First-principles data

When the surface reaction CHCCHCHCHCC(ads) + O(ads) → CCCHCHCHCC(ads) + OH(ads) on Rh(100) is calculated with harmonic transition-state theory on rev-vdW-DF2 (remark: this method missed its lab check on barriers), the log10 of the forward rate coefficient in s⁻¹ per surface site at 200 °C, for unit coverages of the reactants is 0.0, the log10 of the forward rate coefficient in s⁻¹ per surface site at 300 °C, for unit coverages of the reactants is 2.2, the log10 of the forward rate coefficient in s⁻¹ per surface site at 400 °C, for unit coverages of the reactants is 3.8 and the log10 kb (s⁻¹ per site, unit coverages) at 300 °C is 4.5.

We ran r²SCAN on r²SCAN+rVV10 geometries on an O atom (bonded to Ru; one of 2 alike) of intact adsorbed RuO4 on chlorinated rutile TiO2(110), with 2.6 terminal Cl and 2.6 bridging Cl per nm² (coverage 0.87 per nm²) and found that its ground-state Bader charge of O is -0.49 e.

When gaseous BCl2(NiPr2) (name: dichloro(diisopropylamino)borane) is calculated with r²SCAN-D4//ωB97X-D3(BJ) (remark: not checked against measurements; the ion is at best metastable; a dipole-bound anion wouldn't show in this basis), the EA_ad is -0.33 eV.

When a parallel bilayer of CdI2-type ZnCl2 on GaS sliding from AbbA BcA to AbbA CaB stacking (registry given bottom first, anions in caps, strained to a shared lattice constant a) is calculated with HSE06-D3(BJ) on r²SCAN+rVV10 geometries (remark: not checked against measurements), the change in the electrostatic potential step (top vacuum minus bottom vacuum) is 0.8 mV and the switchable 2D polarisation (half the magnitude of the change in vertical dipole per unit area) is 0.003 pC/m.

When interstitial H in amorphous In-Al-Zn oxide (In:Al:Zn = 3:1:2) is calculated with HSE06 (relaxed in HSE06) (remark: a learned potential made the glass; probably too shallow; leaves out levels buried in the valence band), the SD over sites of the filled KS level of H, q = -1 is 0.19 eV.

We ran r²SCAN with half a core hole on an O atom (neighbours Zn at 1.99 Å (which has 5 O), In at 2.15 Å (6 O), In at 2.18 Å (5 O), Zn at 2.50 Å (5 O)) in amorphous InGaZnO4 (cooled at 270 K/ps) (defect-free, quenched sample 2, 1 eV broadening, energy scale calibrated to ZnO's measured peak) (remark: such values missed their lab check; a learned potential made the glass) and found that its O K-edge XANES peak energy (peak 5 of 5) is 544.4 eV.

We ran ωB97M-V//ωB97X-D3(BJ) on MoF5(NiPr2)⁻(g) → MoF5(g) + NiPr2⁻(g) (remark: not checked against measurements) and found that its dissociation energy at 0 K is 4.63 eV.

When the gas-phase abstraction pathway from Ti(CH3)Cl3 + NH2 to Ti(CH2)Cl3 + NH3 is calculated with transition-state theory with Eckart tunneling on ωB97M-V//ωB97X-D3(BJ) (remark: not checked against measurements), the log10 k at 100 °C (high-pressure limit, k in cm³ molecule⁻¹ s⁻¹) is -16.2, the log10 k at 200 °C (high-pressure limit, k in cm³ molecule⁻¹ s⁻¹) is -15.6, the log10 k at 300 °C (high-pressure limit, k in cm³ molecule⁻¹ s⁻¹) is -15.2 and the log10 k at 400 °C (high-pressure limit, k in cm³ molecule⁻¹ s⁻¹) is -14.8.

When a Si dangling bond (backed by three Si, a centre of the Pb family) near the interface of SiO2 on strained Si0.75Ge0.25(110), lattice-matched in-plane to Si (0.7 Å into the Si0.75Ge0.25 from interface 2, total charge 0, reaction: Si-H + HF → Si-F + H2) is calculated with RPBE (remark: one path at one site in one model; an end point may not be fully relaxed; not checked against measurements), the relative energy of the initial configuration (zero: neutral passivated defect alone + gaseous HF) is 1.23 eV, the transition-state energy relative to the isolated neutral passivated site and gas-phase HF is 2.39 eV and the total-energy change from separated reactants to separated products is -0.51 eV.

When the etch step *OH + *OH → *O + H2O(g) (H2O forming from OH and a neighbouring OH; once the site has reacted with 2 HBr) on bare RuO2(110) (1.18 nm² cell) is calculated with RPBE//r²SCAN+rVV10 (remark: not checked against measurements; a better way to the gas may need less; its electronic state is in doubt; r2SCAN+rVV10's magnetism here may be an artefact), the energy of the desorbed gaseous product relative to its adsorbed state is 1.10 eV.

When the cleavage of the Si-H bond of Si(GeH3)3-H (a cluster model of SiGe) by HF with H3O⁺ in aqueous solution (direct mechanism with no adduct intermediate, 3 additional explicit waters, preformed etchant complex at 1 mol/L) is calculated with ωB97M-V/SMD//B3LYP-D4 (remark: this method missed its lab check; the change with temperature is unreliable), the activation free energy at 80 °C (largest rise from the reactants or any earlier minimum) is 119.1 kJ mol⁻¹ and the log10(k_Eyring/s⁻¹) per bond at 80 °C with 1 mol/L pre-associated etchant is -4.8.

We ran r2SCAN on a N–N defect pair (N_O–N_O) in rutile SnO2 [P42/mnm, no. 136] (charge -1, Cs but nearly C2h symmetry, local vibrational mode: the 2nd highest of 2, mainly a stretch of Sn-N) (remark: may lie within the host's longitudinal optical band) and found that its fraction of the mode's kinetic energy on the defect N atom that is farther from its nearest Sn is 0.67, its kinetic energy distribution (KED) fraction for one oxygen atom in the vicinity of the defect is 0.14 and its tilt of the mode eigenvector away from the c axis at the defect N lying further from its nearest Sn neighbour is 90 deg.

We ran r²SCAN-D4/SMD//B3LYP-D4 on HCl attack on the Hf-O bond of the cluster Hf(OH)3-OAl(OH)2(H2O) representing doped or mixed HfO2, aqueous phase (direct mechanism with no adduct intermediate, 3 additional explicit waters, preformed etchant complex at 1 mol/L) (remark: this method missed its lab check; the metal has fewer neighbors than in many solids, so may react far more easily than its film; the metal may hold too few waters; ωB97M-V's barriers on metals are below measured ones; forms with a further bridge, which can be much lower, were left out) and found that its Gibbs free energy barrier at 25 °C (largest rise from the reactants or any preceding minimum, including off-path minima) is 53.1 kJ mol⁻¹ and its log10(k_Eyring/s⁻¹) per bond at 25 °C with 1 mol/L pre-associated etchant is 3.5.

We ran r²SCAN ΔSCF on r²SCAN+rVV10 geometries on a surface W atom (bonded to H and 10 W, and to C of the adsorbate; level with the adsorbate-free surface's top heavy atom) beside intact adsorbed benzotriazole on bare W(110) (coverage 0.88 per nm²) (remark: its lab check passed, but had no case like this) and found that its binding energy of the W 4f7/2 photoemission line (zero at the Fermi level, calibrated using one measured line) is 31.11 eV, its W 4f7/2 core-level shift with respect to the substrate line is -0.28 eV, its W 4f7/2 XPS shift due to initial-state effects, measured from the substrate's own peak is -0.16 eV and its ΔBE_final(W 4f7/2) vs. substrate peak is -0.12 eV.

We ran r2SCAN on a freestanding (110) thin film (t = 1.14 nm) of cubic Cu [Fm-3m, no. 225] (thickness: 9 atomic layers, adsorbate: H (ordered, top side only), coverage: 5.5 atoms/nm²) (remark: this method missed its lab check on elements' work functions) and found that its mean work function φ (upper and lower surfaces) is 4.71 eV.

When a Zr atom (in C9H24N3Zr; bonded to 3 N, and to 2 O of the surface) of the adsorbed product of the step O-H* + Zr(NEtMe)4 → O-Zr(NEtMe)3* + HNEtMe on amorphous Ta2O5 with 4.7 OH per nm² (coverage 0.79 per nm²) is calculated with HSE06 ΔSCF on r²SCAN+rVV10 geometries (remark: its lab check passed, but had no case like this; one small patch, and a learned potential made the glass; the surface is metastable, as it has a lower form; its calibration, in a metal, may not carry over; the product may have lower forms; less sure for a transition metal in a compound), the Zr 3d5/2 binding energy (referenced to the vacuum level of the adsorbate-free surface, calibrated to one measured line) is 185.34 eV.

When a vacancy–O defect pair (V_Al–O_i) in tetragonal CuAl2 [I4/mcm, no. 140] is calculated with r²SCAN + defect scattering theory (remark: not checked against measurements), the orientationally averaged specific residual resistivity (dilute limit) is 12.9 μΩ cm per at.%, the specific residual resistivity along the a axis (dilute limit) is 13.8 μΩ cm per at.% and the Δρ0,c per at.% in the dilute limit is 11.1 μΩ cm per at.%.

We ran r2SCAN on a W interstitial defect in corundum (Al2O3) (spin magnetic moments of 1 and 0 μB in charge states -1 and -2, respectively) (remark: one charge is never the lowest (negative U); such barriers missed their lab check, and real ones can be far lower) and found that its classical e⁻ capture barrier (CCD curve crossing, q_initial = -1) is 0.00 eV and its nonradiative electron capture barrier in the Marcus approximation, charge state -1 before capture is 0.00 eV.

We ran r2SCAN on an O atom (bonded to 1 In and 3 Zn; 2.58 Å from the defect) at an O vacancy (charge +2; the missing O was bonded to 2 In and 2 Zn; nearest metals In at 2.4 Å, In at 2.7 Å, Zn at 2.7 Å, Zn at 2.7 Å and Zn at 2.7 Å) in a-In-Zn-O (cation ratio In:Zn = 1:1) (remark: not checked against measurements; a learned potential made the glass; without the cell's charged background, about 0.2 eV higher per unit of positive charge; with the core hole its sign may differ) and found that its ΔEB(O 1s, initial state) with respect to the pristine-film O average is 0.36 eV and its initial-state O 1s core-level binding energy shift relative to the same atom in the defect-free structure is 0.23 eV.

We ran r2SCAN on an O vacancy with added H and F near the interface of nitrided SiO2 on the polar faces of 4H-SiC (0.9 Å past interface 1 into nitrided amorphous SiO2 on the 4H-SiC(0001) Si face) (remark: one site in one model; not checked against measurements) and found that its passivation reaction energy (negative if exothermic) exchanging atoms with H2 molecules and F2 molecules (Fermi level at mid-gap of 4H-SiC) is -5.44 eV and its passivation reaction energy (negative if exothermic) from HF (Fermi level at mid-gap of 4H-SiC) is -2.62 eV.

When Ti-doped In2O3 (Ia-3, 4.8×10²⁰ cm⁻³, 1.56% of In sites substituted) (periodic supercell, dopant charge state q = 0, site next to 6 O, undoped r2SCAN cell parameters, site point group 2, SOC not included) is calculated with LAK on r²SCAN geometries (remark: not checked against measurements; another form is close in energy, and other methods may prefer it), the VBM shift upon doping, with host-core alignment is -0.017 eV, the retained spectral weight at the valence band maximum (VBM) is 96 %, the Ti contribution to the valence band maximum is 0.0 %, the CBM shift upon doping, with host-core alignment is 0.022 eV, the remaining spectral weight at the bottom of the conduction band is 99 % and the atom-projected weight of Ti at the conduction band edge EC is 0.3 %.

When a Sc–C defect pair (Sc_Hf–C_O) in ordered Hf0.5Zr0.5O2 [Pc, no. 7] (polar orthorhombic phase, Hf and Zr in alternate (001) planes, charge +2, spin 1/2, on the O site with 1 Hf and 2 Zr at a mean 2.11 Å, about C1 symmetry, nucleus: Hf with 7 O at 2.02 to 2.30 Å and 1 C at 2.66 Å, 2.66 Å from the atom with the most spin) is calculated with r²SCAN on HSE06 geometries (remark: the isotropic part lacks core polarization), the isotropic hyperfine coupling constant of ¹⁷⁷Hf is 6.55 MHz and the ¹⁷⁷Hf anisotropic hyperfine parameter b (A∥ = a + 2b) is 0.30 MHz.

When a Mn-for-C substitution in hexagonal V2AlC [P63/mmc, no. 194] is calculated with r2SCAN (remark: not checked against measurements), the solution energy of Mn relative to bulk Mn and diamond is 5.45 eV.

When the reaction Al(CO)* + CO(g) → Al(CO)2* at a top Al atom (originally bonded to 5 F) on AlF3 (amorphous) (1.39 nm² surface cell) is calculated with HSE06-D3(BJ)//r²SCAN+rVV10 (remark: not checked against measurements; a state may be metastable; one site of one small amorphous model), the reaction energy of the ligand's uptake is 0.19 eV.

When gaseous PBr3 (name: phosphorus tribromide) is calculated with binary-encounter-Bethe (BEB) theory on G0W0 levels//ωB97X-D3(BJ) (remark: this method missed its lab check), the peak electron-impact total ionization cross section (TICS) is 16.3 Å².

When a CuInP2S6-type monolayer of CuBiP2Se6 in its polar form (the polar form is taken with its dipole pointing up, in an applied vertical field D/ε0, positive upward, atoms held fixed, steps are vacuum above minus below, without the applied field's own drop) is calculated with PBEsol (remark: not checked against measurements), the electrostatic potential step at D/ε0 = -2 V/nm is -804.4 mV, the electrostatic potential step at D/ε0 = -1 V/nm is -239.8 mV, the electrostatic potential step at D/ε0 = -0.4 V/nm is 98.8 mV, the electrostatic potential step at D/ε0 = 0 V/nm is 324.6 mV, the electrostatic potential step at D/ε0 = 0.4 V/nm is 550.3 mV and the electrostatic potential step at D/ε0 = 1 V/nm is 889.0 mV.

We ran r2SCAN on an O atom (bonded to 2 In and 1 Ga; 2.68 Å from the defect) at interstitial H (charge -1; as a hydroxyl; nearest metals Zn at 2.5 Å, Zn at 2.5 Å, In at 2.7 Å, Ga at 2.7 Å and Zn at 3.2 Å) in amorphous oxide with a metal composition of In:Ga:Zn = 2:1:3 (remark: not checked against measurements; a learned potential made the glass; it may ionize in a larger cell; metals trap two of the electrons, and in HSE06 such forms are almost never as stable as charge +1; without the cell's charged background, about 0.2 eV higher per unit of positive charge; with the core hole its sign may differ) and found that its ΔEB(O 1s, initial state) with respect to the pristine-film O average is 0.17 eV and its initial-state O 1s core-level binding energy shift relative to the same atom in the defect-free structure is 0.07 eV.

When an O atom (bonded to 2 Zn at 1.97 to 2.05 Å and 2 In at 2.15 to 2.30 Å; 2.7 Å from the defect's centre; 6.9 Å into the amorphous InGaZnO4 from the interface) at an O vacancy with added F (charge +1; 6.0 Å into the amorphous InGaZnO4 from the interface) in a stack of amorphous Al2O3 on amorphous InGaZnO4 is calculated with r²SCAN ΔSCF on HSE06 geometries (remark: atoms' shifts narrowly missed their lab check; one small model of the interface; includes a wider rearrangement of the stack), the EB − ⟨EB⟩ for O 1s (average taken inside the amorphous InGaZnO4 without the defect) is 0.17 eV.

When an O atom (bonded to 3 In and 1 Ga; 3.29 Å from the defect) at interstitial H (charge -1; as H on metal; nearest metals Ga at 1.7 Å, Ga at 2.0 Å, In at 3.1 Å, In at 3.1 Å and In at 3.3 Å) in a-In-Ga-O (cation ratio In:Ga = 1:1) is calculated with r2SCAN (remark: such values missed their lab check; a learned potential made the glass; usually not the lowest form at this charge), the electric quadrupole coupling constant C_Q of the O-17 nucleus is 1.62 MHz and the quadrupolar asymmetry is 0.46.

We ran LAK on r²SCAN geometries on a Zn atom (bonded to 4 O and 1 H; to 4 O without the defect; 2.22 Å from the defect) at interstitial H (charge -1; as H on metal; nearest metals Zn at 1.8 Å, Ga at 1.8 Å, Zn at 2.2 Å, Zn at 2.5 Å and Zn at 2.7 Å) in amorphous In-Ga-Zn oxide (In:Ga:Zn = 1:1:4) (remark: such values missed their lab check; a learned potential made the glass; usually not the lowest form at this charge) and found that its C_Q(⁶⁷Zn) is -11.0 MHz.

We ran HSE06 on r²SCAN geometries on cubic BN (F-43m) with O on 1.56% of the N sites (1.3×10²¹ cm⁻³) (periodic array of neutral dopants, at the undoped r2SCAN lattice, no spin-orbit coupling) (remark: this method missed its lab check) and found that its calculated Δ(EC − EV) on doping for the host-like band edges is -0.100 eV.

We ran r²SCAN on r²SCAN+rVV10 geometries on one H2O molecule in B-doped silica glass with B/Si = 4/15 (simulated as Si30B8O72) (most stable site in a single supercell, center 2.04 Å from the nearest unperturbed host atom, shortest guest–host distance d(O–B) = 1.63 Å) (remark: not checked against measurements; the glass is a bond-switching model) and found that its binding energy of the dissolved species in the host (free gas as zero, negative if bound) is -0.64 eV.